First-principles data

hcp cadmium, ε_biax = -1.5% in the (10-10) plane by GGA-PBEsol (remark: doubtful) -> largest Cd–ligand distance in the first coordination shell 3.214 angstrom